First-principles data

DFT (r2SCAN) predicts that WAl intermetallic in P4/nmm has a computed band gap of 0.00 eV.

the relaxation of a second structure type (r2SCAN) predicts that half-Heusler titanium cobalt antimonide has a computed change of the functional's gap to the ZrBeSi-type form of -1.2 eV and a change of volume to the ZrBeSi-type form of -5.9 %.

derived from ABINIT (r2SCAN) and from the RPA on formation and cohesion (on r2SCAN's orbitals) predicts that AlB2 in P6/mmm has an excess of the RPA's formation energy over the functional's of -0.014 eV per atom.

DFT (r2SCAN) predicts that the lithium strontium rhodium fluoride LiSrRhF6 in P312 has a bulk modulus of 62 GPa.

DFT (r2SCAN) predicts that a (0 1 0)-oriented surface of orthorhombic calcium ferrate(IV) has an ionization energy of 5.87 eV.

DFT (r2SCAN) gives Ag2GePbS4 in Ama2 a volume of 22.8 Å³/atom.

r2SCAN+rVV10 gives ordered CdTe0.8Se0.2 in I-4 a bulk modulus of 45 GPa.

DFT (r2SCAN) predicts that Mn15Co4Ga intermetallic in P4/mmm has a shear modulus of 60 GPa and a Young's modulus of 150 GPa.